First-principles data

transition-state theory on ωB97M-V//r²SCAN+rVV10 predicts that the reaction C-H* + RuO4 → C-(RuO4·H)* on methylated amorphous SiO2 (a model of SiOCH), with 2.8 Si-CH3 and 1.4 OH per nm² (1.45 nm² cell, gas at 10 Pa) (remark: r2SCAN+rVV10 missed its lab check on sticking probabilities; a lower, reacted state exists; its electronic state is in doubt; one patch of a glass that a learned potential made; the slab may have a lower form) has an Arrhenius activation energy referenced to the adsorbed state at 250 °C of 1.26 eV, a log10(k/s⁻¹) from the adsorbed state at 250 °C of -0.7, a common logarithm of the rate coefficient for the reverse process (per second) at 250 °C of -17.8 and a log10 of the probability of reaction per gas-surface collision at 250 °C of -11.5.

transition-state theory on optB88-vdW//r²SCAN+rVV10 predicts that the reaction HfCl4 → HfCl3* + Cl* at a full inhibitor layer of 2,2,6,6-tetramethyl-3,5-heptanedione (enol) (bound by Hthd → C11H19O2* + ½ H2; 1.3 per nm²), less one molecule per cell, on clean W(110) surface (cell footprint 1.48 nm², gas pressure set to 10 Pa) (remark: not checked against measurements; with estimated vibrations) has an Arrhenius activation energy referenced to the adsorbed state at 250 °C of 0.29 eV, a log10(k/s⁻¹) from the adsorbed state at 250 °C of 10.3, a common logarithm of the rate coefficient for the reverse process (per second) at 250 °C of 11.8 and a log₁₀ of the forward reaction rate per surface site (s⁻¹) at 250 °C, back reaction ignored of 4.1.

transition-state theory on rev-vdW-DF2//r²SCAN+rVV10 predicts that the reaction Mo(C6H6)2 → Mo(C6H6)* + C6H6 at a full inhibitor layer of bis(dimethylamino)dimethylsilane (bound by SiMe2(NMe2)2 + H* → SiC4H12N* + C2H7N; 1.8 per nm²), less one molecule per cell, on amorphous Al₂O₃ with 7.2×10¹⁴ OH/cm² (cell footprint 1.11 nm², gas pressure set to 10 Pa) (remark: not checked against measurements; from a constrained structure, not a true saddle; one patch of a glass that a learned potential made; the slab has a lower form; the true top may be higher; with estimated vibrations) has an Arrhenius activation energy referenced to the adsorbed state at 250 °C of 0.94 eV and a log10(k/s⁻¹) from the adsorbed state at 250 °C of 4.4.

transition-state theory on rev-vdW-DF2//r²SCAN+rVV10 gives the reaction MoO2Br2 → MoO2Br2* (in which the surface's Si-N bond parts) at a full inhibitor layer of acetic acid (bound by AcOH + NH2* → C2H3O2* + NH3; 4.3 per nm²) on a-Si₃N₄ slab terminated by NH₂ (4.3 nm⁻²) and NH (4.3 nm⁻²) (cell footprint 1.16 nm², gas pressure set to 10 Pa) (remark: not checked against measurements; its edge-sharing tetrahedra may be unusually reactive; one patch of a glass that a learned potential made; the slab has a lower form; with estimated vibrations) an Arrhenius activation energy referenced to the adsorbed state at 400 °C of 1.02 eV, a log10(k/s⁻¹) from the adsorbed state at 400 °C of 4.8, a common logarithm of the rate coefficient for the reverse process (per second) at 400 °C of 4.4 and a log₁₀ of the forward reaction rate per surface site (s⁻¹) at 400 °C, back reaction ignored of -3.2.

transition-state theory on rev-vdW-DF2//r²SCAN+rVV10 predicts that the reaction HfCp2Me2 → C12H15Hf* + H* (by C-H scission; HfCp2Me2 = bis(cyclopentadienyl)dimethylhafnium) on clean Cu(111) surface (cell footprint 0.88 nm², gas pressure set to 10 Pa) (remark: this method missed its lab check on sticking probabilities; with estimated vibrations) has an Arrhenius activation energy referenced to the adsorbed state at 250 °C of 1.25 eV, a log10(k/s⁻¹) from the adsorbed state at 250 °C of -0.5, a common logarithm of the rate coefficient for the reverse process (per second) at 250 °C of 3.9 and a log10 of the probability of reaction per gas-surface collision at 250 °C of -11.8.

transition-state theory on r²SCAN+rVV10 predicts that the reaction Hf(NMe2)4 → HfC8H24N4(H)* (in which the surface's O-H bond parts, with what it took from the surface in brackets; Hf(NMe2)4 = tetrakis(dimethylamido)hafnium) at a full inhibitor layer of butylamine (bound by BuNH2 + OH* → C4H10N* + H2O; 4.2 per nm²) on amorphous HfO₂ with 6.7×10¹⁴ OH/cm² (cell footprint 1.19 nm², gas pressure set to 10 Pa) (remark: not checked against measurements; an unconfirmed saddle; one patch of a glass that a learned potential made; with estimated vibrations) has an Arrhenius activation energy referenced to the adsorbed state at 250 °C of 0.90 eV, a log10 of the forward prefactor in s⁻¹ at 250 °C, with the adsorbed state as the initial state of 9.9, a log10(k/s⁻¹) from the adsorbed state at 250 °C of 1.3 and a log₁₀ of the forward reaction rate per surface site (s⁻¹) at 250 °C, back reaction ignored of -11.0.

transition-state theory on r²SCAN+rVV10 predicts that the reaction [CH3O]* + Ru(PhEt)(Et-chd) → [CH3O]Ru(PhEt)* + Et-chd (Ru(PhEt)(Et-chd) = (1-ethyl-1,4-cyclohexadiene)(ethylbenzene)ruthenium) at a full inhibitor layer of trimethoxy(propyl)silane (bound by Si(nPr)(OMe)3 → SiC5H13O2* + CH3O*; 1.7 per nm²) on pristine TiN(100) (cell footprint 1.78 nm², gas pressure set to 10 Pa) (remark: not checked against measurements; a spectator ligand has slipped on or left its metal; from a constrained structure, not a true saddle; its electronic state is in doubt; with estimated vibrations) has an Arrhenius activation energy referenced to the adsorbed state at 250 °C of 2.37 eV, a log10 of the forward prefactor in s⁻¹ at 250 °C, with the adsorbed state as the initial state of 13.9 and a log10(k/s⁻¹) from the adsorbed state at 250 °C of -8.9.

transition-state theory on r²SCAN+rVV10 predicts that the reaction Ru(chd)(CO)3 → Ru(chd)(CO)2* + CO* (Ru(chd)(CO)3 = tricarbonyl(1,3-cyclohexadiene)ruthenium) at a full inhibitor layer of bis(dimethylamino)dimethylsilane (bound by SiMe2(NMe2)2 → SiC6H17N2* + ½ H2; 1.9 per nm²), less one molecule per cell, on bare Ru(0001) (1.57 nm² cell, gas at 10 Pa) (remark: not checked against measurements; an unconfirmed saddle; with estimated vibrations) has an Arrhenius activation energy referenced to the adsorbed state at 250 °C of 0.05 eV, a log10 of the forward prefactor in s⁻¹ at 250 °C, with the adsorbed state as the initial state of 13.1, a log10(k/s⁻¹) from the adsorbed state at 250 °C of 12.6, a common logarithm of the rate coefficient for the reverse process (per second) at 250 °C of 10.1 and a log₁₀ of the forward reaction rate per surface site (s⁻¹) at 250 °C, back reaction ignored of 4.2.